{"compound": "Si6GeC5", "space_group": "P31m", "system": "+4.5% shear strain between [1-100] and [0001]", "method": "B1WC", "calculated lowest direct bandgap [eV]": 2.257}
{"compound": "GeSeTe", "space_group": "C2/m", "method": "N12", "remark": "doubtful: it includes the strain energy of another functional's geometry", "formation enthalpy [eV atom⁻¹]": -0.1}